When the (011) surface of Co3P (space group Pnma) is calculated with r2SCAN, the E_surf is 1.8 J/m².
When the (100) CrTl₂LiF₆ surface (space group Fm-3m) is calculated with r2SCAN, the E_surf is 0.3 J/m².
When the (42-1) MoLu₂O₆ surface (space group C2/c) is calculated with r2SCAN+U, the E_surf is 0.9 J/m².
When the (110) SnZnCs₂Te₄ surface (space group C2/c) is calculated with r2SCAN+rVV10, the E_surf is 0.3 J/m².